| compound | space group | theory | formation energy referenced to the F-43m phases of AlP and AlSb [meV atom⁻¹] |
|---|---|---|---|
| Al4SbP3 | P-43m | PBE | 62.41 |